First-principles data

When HfZn2In (space group P4/mmm) is calculated with r2SCAN, the Hf 5d partial density of states at the Fermi level per eV per Hf atom is 0.82, the Zn 3d partial density of states at the Fermi level per eV per Zn atom is 0.010, the In 5s partial density of states at the Fermi level per eV per In atom is 0.007 and the In 5p partial density of states at the Fermi level per eV per In atom is 0.17.